First-principles data

| compound | symmetry | case | theory | substitutional energy [eV] |
|---|---|---|---|---|
| Cu3Pd5 | Cmmm, orthorhombic | Au_Cu (next to 2 Cu and 10 Pd), site fraction 1/12 | PBEsol | 0.10 |
| AlZnCa | C2/m, monoclinic | Au_Zn, site fraction 1/12 | PBEsol | -1.08 |